{"formula": "brownmillerite dicalcium aluminate", "case": "sodium substituting for calcium (Na_Ca), 1/8 substitution", "xc": "DFT-PBEsol", "remark": "doubtful: the moment doesn't fit the electron count, so bands are partly filled on this k-mesh", "net magnetic moment of the simulation cell (spin only) [μ_B]": 0.778, "maximum local spin moment [μ_B]": 0.102}
{"formula": "monoclinic NiHf2GeSi", "sg": "C2/m", "xc": "BEEF-vdW", "N(E) within ~0.2 eV of EF [states/eV per atom]": 0.529}
{"formula": "orthorhombic FeMnGe", "sg": "Pnma", "case": "(100)-oriented surface, thickness t = 12.8 Å", "xc": "vdW-DF-cx", "N(E) within ~0.2 eV of EF [states/eV per atom]": 0.641, "DOS spin polarization near EF [%]": -30.56}
{"formula": "α-W2La2O9", "case": "cadmium substituting for lanthanum (Cd_La) (site 2 of 2), 1/4 substitution", "xc": "DFT-r2SCAN", "theoretical largest eigenvalue gap in the neighborhood of the Fermi level [eV]": 2.367, "theoretical E_LUMO − E_HOMO [eV]": 0.937}
{"formula": "monoclinic ThPo2Br2", "sg": "C2/m", "case": "(001)-oriented surface, thickness t = 13.5 Å", "xc": "HSEsol", "remark": "doubtful: the gap is so narrow that the bands may be crossed or inverted", "theoretical electronic band gap [eV]": 0.04}
{"formula": "triclinic TiSn2Te3Se3", "sg": "P1", "xc": "MACE-MPA-0 (machine-learned potential)", "remark": "doubtful: it includes the strain energy of another functional's geometry", "ΔH_mix relative to Sn2TiSe6 (P-31m) and Sn2TiTe6 (P-31m) [meV/atom]": 4.821}
{"formula": "Au4InGa2", "sg": "R-3m", "case": "(10-11) surface, 7.3 Å film", "xc": "DFT (LDA)", "E_vac − EF [eV]": 4.80}
{"formula": "hexagonal PtRu", "sg": "P-6m2", "case": "(11-20)-oriented surface, thickness t = 8.2 Å", "xc": "DFT-r2SCAN", "N(E) within ~0.2 eV of EF [states/eV per atom]": 1.359}